First-principles data

| Compound | Symmetry | System | measured | Method | Remark | Work function Φ [eV] |
|---|---|---|---|---|---|---|
| (40-41) Co surface | P63/mmc | vicinal, unreconstructed, terrace plane: (10-10), terrace termination: short d_12, edge termination: 2nd lowest PBEsol energy, min. CN: 6 (Co) | Co (phase not stated): work function 5 eV (typical literature value) | RPBE on rescaled PBEsol geometries | not checked against measurements | 4.31 |